First-principles data

Task: estimate the PBEsol result for ZnSb2TiS6 (#146).
Answer: crystallographic density Dx 4.327 g/cm3, avg. NN distance rNN 2.409 Å, a 6.577 Å and c 16.87 Å

Q: What does r²SCAN give for WAs (#109)?
A: The crystallographic density Dx is 13.22 g/cm3, the avg. NN distance rNN is 2.555 Å, the a is 3.355 Å, the c is 11.55 Å and the mean distance d_avg of the 6 nearest atoms from the W site is 2.558 Å.

Q: What does PBE give for S (#65)?
A: The crystallographic density Dx is 3.107 g/cm3, the avg. NN distance rNN is 2.576 Å, the a is 3.638 Å, the b is 3.657 Å, the c is 2.576 Å and the mean distance d_avg of the 6 nearest atoms from the S site is 2.578 Å.
Measurements on S (S8 molecular solid, Fddd) find a density of 2.07 g/cm³ (298 K).

Q: What does PBE give for fcc Ir (#225)?
A: The crystallographic density Dx is 22.10 g/cm3, the avg. NN distance rNN is 2.734 Å, the a is 3.866 Å and the mean distance d_avg of the 12 nearest atoms from the Ir site is 2.734 Å.
As measured, it has a density of 22.5 g/cm³ (given as specific gravity) and a = 3.839 Å (293 K).

Q: What does LDA give for BAl3Sb4 (#115)?
A: The crystallographic density Dx is 4.655 g/cm3, the avg. NN distance rNN is 2.534 Å, the a is 4.144 Å, the c is 12.02 Å and the mean distance d_avg of the 4 nearest atoms from the B site is 2.399 Å.

Task: estimate the r²SCAN result for HfNbC2 (#123).
Answer: crystallographic density Dx 10.40 g/cm3, avg. NN distance rNN 2.272 Å, a 3.222 Å, c 4.545 Å and mean distance d_avg of the 6 nearest atoms from the Nb site 2.276 Å

Task: estimate the r²SCAN result for AgIn (#123) (relaxed from Cmmm).
Answer: crystallographic density Dx 9.044 g/cm3, avg. NN distance rNN 3.056 Å, a 3.097 Å, c 4.262 Å and closest interatomic contact involving silver 3.056 Å

Q: What does PBE give for SnSiC2 (#186) (P3m1-ordered, unlike-pair fraction 50%)?
A: The crystallographic density Dx is 5.312 g/cm3 and the avg. NN distance rNN is 1.961 Å.

Task: estimate the PBEsol result for W4N3 (#139).
Answer: crystallographic density Dx 16.83 g/cm3, avg. NN distance rNN 2.116 Å, a 4.220 Å, c 8.615 Å and mean radius of the first coordination shell around the tungsten site 2.151 Å

Q: What does PBE give for Ni2InAs (#31)?
A: The crystallographic density Dx is 8.252 g/cm3, the avg. NN distance rNN is 2.443 Å, the a is 3.431 Å, the b is 6.128 Å, the c is 5.879 Å and the mean distance d_avg of the 8 nearest atoms from the In site is 2.813 Å.

Q: What does PBEsol give for Y3In2N5 (R-3m)?
A: The crystallographic density Dx is 6.917 g/cm3, the avg. NN distance rNN is 2.381 Å, the a is 3.397 Å, the c is 40.81 Å and the mean distance d_avg of the 6 nearest atoms from the Y site is 2.402 Å.

Task: estimate the PBE+D3(BJ) result for MoWS2Se2 (#156).
Answer: crystallographic density Dx 7.513 g/cm3, avg. NN distance rNN 2.448 Å, a 3.214 Å, c 12.40 Å and mean distance d_avg of the 6 nearest atoms from the W site 2.472 Å

Task: estimate the PBE result for Cr3In2 (#166).
Answer: crystallographic density Dx 7.804 g/cm3, avg. NN distance rNN 2.475 Å, a 5.445 Å, c 19.17 Å and mean distance d_avg of the 11 nearest atoms from the Cr site 2.708 Å

Task: estimate the PBE result for Sn4Si3C (#156).
Answer: crystallographic density Dx 4.744 g/cm3, avg. NN distance rNN 2.414 Å, a 4.113 Å, c 13.65 Å and mean radius of the first coordination shell around the tin site 2.565 Å

Q: What does PBEsol give for CoCu2In (#99)?
A: The crystallographic density Dx is 9.476 g/cm3, the avg. NN distance rNN is 2.518 Å, the a is 3.030 Å, the c is 5.743 Å and the mean distance d_avg of the 14 nearest atoms from the In site is 2.806 Å.

Task: estimate the PBEsol result for Ga4Al3N4As3 (Cm).
Answer: crystallographic density Dx 5.034 g/cm3, avg. NN distance rNN 2.037 Å, a 11.52 Å, b 3.498 Å, c 10.53 Å and interaxial angle β in the conventional cell 94.89 deg